formula  space group  functional  result
Ba2GaS5Ti  Cmc2_1, orthorhombic  hybrid DFT (HSE06)  computed direct band gap 2.27 eV
CaSe6Sn5  C2/m, monoclinic  r2SCAN with spin–orbit coupling  valence-band spin splitting 0.00 meV; valence-band spin-splitting coefficient α 0.00 eV Å; spin-orbit-induced spin splitting in the conduction band 0.00 meV; spin-splitting parameter α of the conduction band 0.00 eV Å